| compound | space group | system | theory | remark | semilocal IP [eV] | semilocal EA [eV] | measured |
|---|---|---|---|---|---|---|---|
| BaHf(BO₃)₂ | R-3 | (10-14) face, atoms: as cut | r2SCAN+rVV10 | - | 6.86 | 1.48 | - |
| Cd₄(OH)S₃Cl | P2₁/m | (001) face | r2SCAN+rVV10 | - | 7.25 | 5.51 | - |
| HgCd₃Cl₄F₄ | P-3m1 | (0001) face | r2SCAN+rVV10 | the crystal distorts in a learned potential | 7.97 | 5.26 | - |
| Na₂SrBi₃ReO₁₃ | P-3 | (0001) face | r2SCAN+rVV10 | - | 8.84 | 7.13 | - |
| Bi₂V₄O₁₃ | Cmc2₁ | (100) face | r2SCAN+rVV10 | - | 8.51 | 7.12 | - |
| Tl3Zn2Ta3O14 | R-3m | (11-20) surface | r2SCAN+rVV10 | from the mean of two faces 0.8 eV apart; a learned potential puts a cut that couldn't be used 0.13 J/m² lower; the crystal distorts in a learned potential | 8.01 | 7.08 | - |
| LiNbF₆ | R-3 | (0001) face, atoms: as cut | r2SCAN+rVV10 | - | 10.94 | 4.88 | - |
| InGaS3 | Cmc21 | (010) surface | r2SCAN+rVV10 | - | 6.97 | 4.72 | - |
| 2H-SiC | - | (10-10) face, against: water | r2SCAN+rVV10 | - | 5.85 | 3.25 | SiC (6H, P63mc): electron affinity 3.8 eV; SiC (cubic, F-43m): ionisation energy 7 eV (photoemission threshold) |
| Li2Cr2O7 | C2/c | (011) surface | r2SCAN+rVV10 | about 0.5 eV less on a face of like energy | 8.45 | 5.81 | - |
| Cr₂TiO₈ | C2/m | (001) face | r2SCAN+rVV10 | - | 8.76 | 6.96 | - |
| Li₂VF₆ | C2/m | (20-1) face | r2SCAN+rVV10 | - | 7.15 | 6.43 | - |
| α-SrTa₂O₆ | - | (201) face, against: InP | r2SCAN | - | 6.48 | 2.65 | - |
| CuNb₂F₁₄ | C2 | (001) face | r2SCAN+rVV10 | - | 10.17 | 9.00 | - |
| Rb₃Mg₂ZnAs₃ | Pmmn | (001) face | r2SCAN+rVV10 | - | 1.57 | 0.08 | - |
| NaDyO₂ | I4₁/amd | (100) face, against: CdTe | r2SCAN+rVV10 | 4f levels left out | 4.89 | 0.01 | - |
| PdTiF₈ | C2 | (10-1) face | r2SCAN+rVV10 | - | 9.70 | 7.95 | - |
| Pt₄Br₅F₁₁ | P1 | (100) face | r2SCAN+rVV10 | from the mean of two unlike faces | 8.15 | 6.81 | - |
| W₃Mo₂O₁₅ | P2₁/m | (100) face | r2SCAN+rVV10 | - | 8.88 | 7.15 | - |
| SrB₂O₄ | P2₁/c | (100) face | r2SCAN+rVV10 | - | 7.42 | 0.41 | - |
| NpB6O12 | R-3 | (11-20) surface | r2SCAN+rVV10 | - | 8.50 | 6.35 | - |
| LiIn2AsTe2 | P-4m2 | (001) surface, against: TiO2 | r2SCAN+rVV10 | - | 4.38 | 3.43 | - |
| RbKPdTeO₅ | Pmmn | (001) face | r2SCAN | - | 2.05 | 0.19 | - |
| Ge3Si3AsN7 | P31c | (10-10) surface | r2SCAN | - | 5.75 | 2.51 | - |